When a (111) film of CaCl2 (about 8 Å thick) is calculated with HSE06@PBE, the ionization energy is 8.3 eV.